Simulation summary

At the r2SCAN+rVV10 level, NbTaTl2O2Br8 (space group P1) shows a harmonic average of the effective mass of holes over crystal directions of 0.579 m_0.

At the PBEsol level, Cd2Zn2SSeTe2 (space group Amm2) shows a harmonic average of the effective mass of holes over crystal directions of 0.152 m_0 and a ΔH_mix relative to Cd4SSeTe2 (Amm2) and Zn4SSeTe2 (Amm2) of 11.86 meV/atom.

According to r2SCAN+D3(BJ), a sheet of In6TeS2Se3 (space group Cm) (2 layers) has a harmonic average of the effective mass of holes over crystal directions of 4.591 m_0.

According to WC, SnTiSrBaO6 (space group F-43m) (remark: doubtful) has a harmonic average of the effective mass of holes over crystal directions of 1.116 m_0.

According to PBEsol, Cr2InScO8 (space group P-3m1) has a harmonic average of the effective mass of holes over crystal directions of 1.270 m_0 and a median of the energy distribution of optical transitions of 4.487 eV.

At the r2SCAN+D3(BJ) level, Bi2Sb2S3Se3 (space group Pmc21) (remark: doubtful) shows a harmonic average of the effective mass of holes over crystal directions of 0.692 m_0.

According to r²SCAN, InAsO4 (space group I41/amd) has a harmonic average of the effective mass of holes over crystal directions of 3.143 m_0.

At the r2SCAN+rVV10 level, NiS6F2 (space group C2/m) (remark: not the ground state) shows a harmonic average of the effective mass of holes over crystal directions of 1.771 m_0 and a highest spin moment of any atom of 1.645 μ_B.